Simulation summary

## C on Hf's site near the interface of monoclinic HfO2(001) on amorphous SiO2, interface 2, 0.4 Å deep in monoclinic HfO₂, 7 bonds to O
HSE06 hybrid DFT results
remark: one site in one model; includes a wider rearrangement of the stack; involves a charge at which the stack's own anions bond to each other; this method missed its lab check
E_t − E_V (+2/0, m-HfO₂): 1.08 eV
depth of the (+2/0) transition level below the m-HfO₂ conduction-band edge: 4.60 eV
(+2/0) charge transition level above the a-SiO₂ VBM: 1.69 eV
(+2/0) charge transition level below the CBM of amorphous SiO₂: 5.78 eV